ordered Si1.5Ge0.5C [P3m1], Sb on the Ge site (SbGe), 1 in 4 by PET-OMat-S (machine-learned potential) => energy of substitution 1.63 eV
Sn2Ge5Si [I-4], B substituting for Si, 1 in 4 by PET-OMat-S (machine-learned potential) => energy of substitution 0.80 eV
1H-CaAlSi, Sn on the Si site (SnSi), 1 in 8 by PBE+D3 => energy of substitution 0.42 eV
ordered Ta0.75Nb0.25C [Cmmm], Sn on the Ta site (SnTa) (site 2 of 2), 1 in 12 by PBEsol => energy of substitution 5.63 eV
hexagonal Ag2O, Hg on the Ag site (HgAg), 1 in 18 by r²SCAN+D3(BJ) (remark: doubtful: it includes the strain energy of another functional's geometry) => energy of substitution -0.49 eV
Co3IrSi4 [R3], Sb on the Si site (SbSi) (next to 6 Co, 1 Ir and 6 Si), 1 in 16 by MACE-MPA-0 (machine-learned potential) => energy of substitution 2.33 eV
ordered Sb2Se1.5Te1.5, P on the Te site (PTe) (site 3 of 3) in a sheet, 1 in 6 by LDA (remark: doubtful) => energy of substitution 1.25 eV
6H-SiC, Ga on the Si site (GaSi) (site 1 of 3), 1 in 24 by PET-MAD-S 1.6 (machine-learned potential) => energy of substitution 1.93 eV
Bi2FeAlO6 [R3], Pb on the Bi site (PbBi) (site 1 of 2), 1 in 8 by PBEsol => energy of substitution 0.79 eV
GaAl5As6 [Cm], Si on the As site (SiAs) (site 2 of 6), 1 in 18 by PBE => energy of substitution 1.87 eV
ordered Ge0.5Sn0.5S0.5Te0.5 [R3m], P on the S site (PS), 1 in 7 by LAK (remark: doubtful: it includes the strain energy of another functional's geometry) => energy of substitution 1.66 eV
cubic perovskite SrTiO3, Nb on the Ti site (NbTi), 1 in 8 by PBEsol (remark: doubtful: it includes the strain energy of another functional's geometry) => energy of substitution 1.17 eV
TiTaC2 [R-3m], P on the C site (PC), 1 in 14 by r²SCAN+SOC (remark: doubtful: it includes the strain energy of another functional's geometry) => energy of substitution 1.67 eV
In3PSb2 [P3m1], Te substituting for Sb (site 1 of 2), 1 in 8 by r2SCAN => energy of substitution 0.01 eV
ZrNb3Si2C6 [P3m1], B on the C site (BC) (site 3 of 6), 1 in 18 by r2SCAN => energy of substitution 1.00 eV
CSi3 [P3m1], P on the C site (PC) (site 1 of 2), 1 in 8 by PBE => energy of substitution -0.38 eV